DFT results

| Formula | Space group | Case | Functional | Remark | Result |
|---|---|---|---|---|---|
| substitutional Ga at the Co site 0.1 Å below the Co/Si-terminated CoSi(100) surface | - | - | r²SCAN+rVV10 on rescaled rev-vdW-DF2 geometries | the same calculation in rev-vdW-DF2 missed its lab check on pure metals; the slab may have a lower magnetic state | segregation energy (from the like site 4.3 Å deep, negative if this site is favored) -2.22 eV |
| cubic copper | Fm3̄m, cubic | zirconium on a copper site at a coherent twin boundary (CTB) on (111) | PBEsol on r²SCAN geometries | not checked against measurements | segregation energy (on the site nearest the fault plane, negative if bound) 0.005 eV; segregation energy (on the lowest site near the fault, negative if bound) -0.022 eV |